DFT results

## Al on N's site in a stack of monoclinic HfO2(010) between TiN(001) electrodes with 7.5 more O per nm², in the electrode's outer plane at interface 1, at a site bonded to 5 Ti, 9.4×10¹³ per cm²
LAK results
remark: one site in one model; the defect moves or rebonds away from this site; includes another atom's leaving its site; includes a wider rearrangement of the stack; not checked against measurements
formation energy at the electrode's Fermi level (against fcc Al and N2 molecules): -1.89 eV

## diamond cubic silicon (space group Fd-3m), complex formed by a nitrogen interstitial and antimony at a substitutional site, charge +1, Cs symmetry, local vibrational mode: the highest of 2
HSE06 at r²SCAN's lattice results
harmonic mode frequency ω (64-site supercell, Brillouin zone sampled at one point): 935 cm^-1

## reaction NH3* + F* → NH2* + HF* on Rh(111) precovered with 6.0 N per nm², slab cell with a surface area of 1.01 nm²
optB88-vdW//rev-vdW-DF2 results
remark: the same calculation in rev-vdW-DF2 missed its lab check on clean surfaces' barriers; the layer has a lower arrangement that the search missed
ΔΔE_TS (covered − clean, each vs. gas phase): 0.21 eV

## gas-phase reaction Ir(EtCp)(cod) → IrH(cod) + cyclo[C(CHCH3)CHCHCHCH], cod: 1,5-cyclooctadiene
optB88-vdW//PBE0-D3(BJ) results
remark: not checked against measurements
enthalpy of reaction at 298 K: 297.3 kJ/mol

## gas-phase dissociative electron attachment e⁻ + SiMe3(iPr) → SiMe2(iPr) + CH3⁻
ωB97M-V//ωB97X-D3(BJ) results
remark: not checked against measurements
thermodynamic threshold energy at 0 K: 3.98 eV

## gaseous PtO3, name: platinum trioxide
CCSD(T)//ωB97X-D3(BJ) results
remark: not checked against measurements
vertical ionization energy: 11.23 eV
vertical electron affinity: 2.86 eV
EA (adiabatic): 3.18 eV
anion VDE: 3.21 eV

## aqueous equilibrium [TaO(OH)4(H2O)]⁻ + C3H4O4 ⇌ [TaO(C3H2O4)(OH)2(H2O)]⁻ + 2 H2O, ligand, in any protonation state: malonate
PBE0-D3(BJ)/SMD//B3LYP-D4 with no outer waters results
remark: not checked against measurements, and ωB97M-V/SMD's mean absolute error on binding constants is 8.1 log units
log Keq at 25 °C: 13.1

## CCCC adsorbed on Al-terminated Al3Ti(110)
optB88-vdW//rev-vdW-DF2 results
remark: the same calculation in rev-vdW-DF2 missed its lab check
reaction energy of formation from gaseous CH4 and gaseous H2: 6.70 eV

## hydroxylated α-Al2O3(0001) slab carrying 15.3 bridging OH groups per square nanometer of surface, Al atom (in C2H5Al; bonded to C, and to 3 O of the surface) of the adsorbed product of the step O-H* + O-AlEt2* → (O)2AlEt* + C2H6 (earlier: AlEt3 monomer binds at O-H and loses Et as C2H6), adsorbed at an areal density of 0.73/nm²
r²SCAN+rVV10 results
remark: the product may have lower forms
bonded Al–C distance: 1.95 Å
smallest r(Al–O) to a substrate atom: 1.75 Å
max. Al-O bond length (adsorbate-substrate): 1.87 Å
perpendicular height above the outermost heavy atom of the adsorbate-free substrate: 1.1 Å

## regular Si–O bond near the interface between amorphous SiO2 and amorphous La2O3 on top of it, 2.7 Å into the amorphous SiO2 from interface 1, total charge 0, reaction: Si-O + H2 → Si-H + H-O
r²SCAN + harmonic transition-state theory results
remark: one path at one site in one model; may include a change elsewhere in the stack; only H's modes are counted; no tunnelling; not checked against measurements
forward H/D kinetic isotope effect at 125 °C: 1.7
forward H/D kinetic isotope effect at 400 °C: 1.8
H/D KIE for the reverse step at 125 °C: 3.1
H/D KIE for the reverse step at 400 °C: 2.0

## bare Mo(110) slab, C atom (in CH3; bonded to 3 H, and to 3 Mo of the surface; one of 2 alike) of reacted InMe3 (split into CH3In (on Mo) and 2 × CH3 (on Mo)), adsorbed at an areal density of 0.89/nm²
RPBE ΔSCF on r²SCAN+rVV10 geometries results
remark: not checked against measurements; other products may be lower
ΔBE(C 1s) vs. C bonded to 3 H and In in InMe3(g) (adsorbate-free surface work function added): -0.64 eV

## elementary step SiClI3* + * → SiClI2* + I* on NbSi2(10-12) with Si termination
optB88-vdW//rev-vdW-DF2 results
remark: not checked against measurements
reaction energy with each species adsorbed separately: -1.54 eV

## monoclinic hafnia (space group P21/c), vanadium-for-hafnium substitution
DD-RSH-CAM results
r_min(V–O), charge state q = +1: 1.68 Å
off-center displacement of V (charge state +1): 0.22 Å
r_min(V–O), charge state q = 0: 1.82 Å
off-center displacement of V (charge state 0): 0.14 Å
r_min(V–O), charge state q = -1: 2.01 Å
off-center displacement of V (charge state -1): 0.06 Å

## amorphous Si2N2O slab bearing NH2 (1.7 nm⁻²), OH (3.4 nm⁻²) and NH (3.4 nm⁻²), reaction O-H* + MoO2Cl2 → O-MoO2Cl* + HCl at a full inhibitor layer of (dimethylamino)trimethylsilane (bound by SiMe3(NMe2) + H* → SiC3H9* + C2H7N; 2.5 per nm²), less one molecule per cell,, 1.18 nm² slab cell, gas phase at 10 Pa
transition-state theory on optB88-vdW//r²SCAN+rVV10 results
remark: not checked against measurements; its edge-sharing tetrahedra may be unusually reactive; one patch of a glass that a learned potential made; the slab has a lower form; with estimated vibrations
log10 of the site-normalized net reaction rate in s⁻¹ at 250 °C, with competing channels neglected: 4.1
log10 of the site-normalized net reaction rate in s⁻¹ at 400 °C, with competing channels neglected: 3.2
log10 of the site-normalized net reaction rate in s⁻¹ at 550 °C, with competing channels neglected: 2.4

## gaseous nHexNH2, name: hexylamine
r²SCAN-D4//ωB97X-D3(BJ) results
AIE: 8.08 eV

## 4-layer WS2 slab in the AbA CaC AbA BaB configuration, stacking listed bottom to top, anions in uppercase
optB86b-vdW results
remark: not checked against measurements
vertical distance between the adjacent surface atomic planes of layers 1 and 2, counted from the bottom: 3.067 Å
vertical distance between the adjacent surface atomic planes of layers 2 and 3, counted from the bottom: 3.064 Å
vertical distance between the adjacent surface atomic planes of layers 3 and 4, counted from the bottom: 3.073 Å

## α-gallium(III) nitride, potassium-for-gallium substitution, lowest-energy structure taken separately for each charge
r²SCAN results
remark: the spin is unsure; not checked against measurements
lowest principal value of the force dipole tensor at defect charge q = 0 (positive when it dilates the crystal): 16.7 eV
second-largest principal component of the elastic dipole tensor for charge state 0 (positive if the defect expands the lattice): 18.8 eV
maximum eigenvalue of the elastic dipole tensor Pij for q = 0 (positive = expansive): 18.8 eV

## non-crystalline In–Ga–Zn oxide with [In]:[Ga]:[Zn] = 1:1:4, O atom (bonded to 1 Ga and 3 Zn; 3.47 Å from the defect) at interstitial H (charge +1; as a hydroxyl; nearest metals Zn at 2.3 Å, Zn at 2.4 Å, Zn at 2.4 Å, Zn at 2.6 Å and Zn at 2.7 Å)
HSE06 on r²SCAN geometries results
remark: such values missed their lab check; a learned potential made the glass; includes a lasting rearrangement of the glass; the sign means little, as η is near 1
¹⁷O quadrupole coupling constant (C_Q): 2.07 MHz

## dissociative electron capture by gaseous OsO2Cl2 to give OsO2Cl + Cl⁻
ωB97M-V//ωB97X-D3(BJ) results
remark: not checked against measurements
thermodynamic threshold energy at 0 K: -1.14 eV

## corundum-type gallium(III) oxide, gold-for-gallium substitution
DD-RSH-CAM results
remark: spin-orbit coupling matters here, and is left out; less sure for a partly filled d or f shell; the host's gap may be too wide
(2+/+) level relative to the valence band maximum: 2.50 eV
(2+/+) level's depth below the conduction band minimum: 3.40 eV
(+/0) level relative to the valence band maximum: 2.87 eV
donor ionization energy (+/0): 3.04 eV
acceptor ionization energy (0/−): 3.91 eV
(0/−) level's depth below the conduction band minimum: 1.99 eV

## a-InGaZnO4 with an OH site density of 6.9 sites/nm², HfCl4 adsorbed on a full inhibitor layer of (dimethylamino)trimethylsilane (bound by SiMe3(NMe2) + H* → SiC3H9* + C2H7N; 3.4 per nm²), less one molecule per cell,, in-plane cell area 1.16 nm²
optB88-vdW//r²SCAN+rVV10 results
remark: not checked against measurements; it binds more strongly between the inhibitors; one patch of a glass that a learned potential made; the slab has a lower form
molecular adsorption energy, E(surface + molecule) − E(surface) − E(molecule): -0.65 eV

## butanal adsorbed on diamond(100)-(2×1), with one H on each dimer atom, adsorbed without dissociation, 0.99/nm²
r²SCAN+rVV10 results
net Bader charge of the adsorbate: -0.02 e
adsorbate-induced shift of the vacuum level: -0.17 eV

## a free-standing (010) film of 8 cation layers cut from polar orthorhombic (Pca21) ZrO2, polar axis c, bare
r²SCAN+rVV10 results
remark: not checked against measurements
distance between cation planes 1 and 2, counting inward from the surface (average of top and bottom faces): 2.276 Å
distance between cation planes 2 and 3, counting inward from the surface (average of top and bottom faces): 2.712 Å
distance between cation planes 3 and 4, counting inward from the surface (average of top and bottom faces): 2.347 Å
distance between cation planes 4 and 5, counting inward from the surface (average of top and bottom faces): 2.706 Å

## gaseous PdI2
PBE0-D3(BJ) results
triplet energy relative to the singlet state: 25.2 kJ/mol

## NbRh (space group Pmma), structure optimized with r2SCAN, axes chosen so that a > c > b
r²SCAN results
vF (Fermi-surface average): 4.95 ×10⁵ m/s

## gaseous CrCp, name: (cyclopentadienyl)chromium
binary-encounter-Bethe (BEB) theory on Hartree-Fock orbitals with an ωB97M-V threshold results
remark: not checked against measurements; Hartree-Fock's electronic state may differ from DFT's
maximum of the total ionization cross section σ_ion(E) for electron collisions: 14.3 Å²
electron ionization (EI) cross-section peak energy: 71 eV

## gaseous SnH(NH2)2, name: diamidohydridotin
ωB97M-V//ωB97X-D3(BJ) results
energy change on structural relaxation of the cation after vertical ionization: -1.00 eV
ΔE_relax (anion, neutral geometry → anion geometry): -0.71 eV

## non-crystalline In–Ga–Zn oxide with [In]:[Ga]:[Zn] = 4:2:3, metal atom (of those within 4 Å) whose 1s level changes most at interstitial H (charge +1)
LAK on r²SCAN geometries results
remark: such values missed their lab check, which had only other elements; a learned potential made the glass; some sites aren't minima in HSE06; some sites include a lasting rearrangement of the glass
average absolute ¹¹⁵In quadrupole coupling constant C_Q over 9 sites occupied by In: 198 MHz
min. absolute ¹¹⁵In QCC (C_Q, 9 In sites): 39 MHz
largest ¹¹⁵In NMR quadrupolar coupling magnitude C_Q among 9 sites where the atom in question is indium: 345 MHz
standard deviation (1σ) of the magnitude of the ¹¹⁵In quadrupolar coupling constant C_Q over 9 In sites: 88 MHz
mean absolute ¹¹⁵In NQCC (C_Q) for the 5 sites with 5 O in the first coordination shell: 205 MHz
mean absolute ¹¹⁵In NQCC (C_Q) for the 3 sites with 6 O in the first coordination shell: 192 MHz

## zinc-blende ZnSe (space group F-43m), interstitial W
DD-RSH-CAM results
remark: a lower state may be missing; this method missed its lab check on levels
zero-phonon energy for hole capture at a centre of charge +1: 1.91 eV
relaxation energy for hole capture in charge state +1: 0.30 eV
mean phonon energy ħω for hole capture at q = +1: 23 meV
lower limit of the Huang-Rhys parameter for hole capture at q = +1: 12.9
classical barrier for nonradiative hole capture in charge state +1: 2.15 eV
free-to-bound emission peak (radiative hole capture, initial q = +1): 1.61 eV

## free-standing rock-salt (Fm-3m) MgO(110) slab with 7 cation layers, before adsorption
one-shot HSE06 on r²SCAN+rVV10 orbitals and geometries results
remark: this method missed its lab check; the k-mesh can miss a band edge
bulk-referenced ionization potential (average of the two surfaces): 6.68 eV

## reaction RhCp(CO)2* + H* → Rh(CO)2* + CpH* on Al/Rh-terminated RhAl(110)
harmonic transition-state theory on optB88-vdW//rev-vdW-DF2 results
remark: the same calculation in rev-vdW-DF2 missed its lab check on barriers; the saddle has no imaginary mode on a rigid slab; the saddle is only one stage's, and another may be higher; the barrier may be too low, as DFT didn't follow the whole path; DFT didn't follow the whole path
200 °C forward rate constant per site at unit coverages, log10(k/s⁻¹): 1.5
300 °C forward rate constant per site at unit coverages, log10(k/s⁻¹): 3.5
400 °C forward rate constant per site at unit coverages, log10(k/s⁻¹): 4.9
log10(k_rev/s⁻¹) at 300 °C, per site at unit coverages: 1.0

## neutral Ar atom interacting with a neutral Pb atom in vacuum, collision treated classically, repulsive wall only, lowest state found, as a function of relative translational energy
scalar-relativistic CCSD(T) results
remark: not checked against measurements
σMT(E = 100 eV): 4.95 Å²
σMT(E = 300 eV): 2.96 Å²
σMT(E = 1000 eV): 1.57 Å²
σMT(E = 3000 eV): 0.803 Å²